Calculated properties

According to r2SCAN, a Ti dopant on a Zr site (TiZr) (next to 3 Ir and 4 P) in triclinic IrPZr<sub>2</sub> (P-1, #2) (substitution level 1/16) has a substitution energy of 0.61 eV.

According to HSE06, a Re dopant on a Si site (ReSi) in C54 Si<sub>2</sub>Ti (substitution level 1/24) has a substitution energy of 1.65 eV.

At the r²SCAN+rVV10 level, Ge substituting for Si in Co2AlSi2 (P-3m1) (1 in 18) shows a substitution energy of 0.76 eV.

At the PET-MAD-S 1.6 (machine-learned potential) level, a Zn dopant on an Ag site (ZnAg) in tetragonal AgCuGa<sub>4</sub> (P4/mmm, #123) (substitution level 1/4) shows a substitution energy of -0.20 eV.

According to vdW-DF2, S substituting for Te in VPt2Se4Te2 (C2/m) (1 in 6) (remark: doubtful: it includes the strain energy of another functional's geometry) has a substitution energy of -0.73 eV.

According to PBEsol, a S dopant on a Se site (SSe) (site 3 of 3) in monoclinic GeLa<sub>6</sub>Se<sub>5</sub> (C2/m, #12) (substitution level 1/15) has a substitution energy of -0.33 eV.

According to LDA, F substituting for O in PNO (Cc) (1 in 12) (remark: doubtful: it includes the strain energy of another functional's geometry) has a substitution energy of 2.24 eV.

According to r²SCAN+rVV10+SOC, an Y dopant on a Ca site (YCa) in rhombohedral CaNiO<sub>3</sub> (R-3c, #167) (substitution level 1/8) has a substitution energy of -3.96 eV.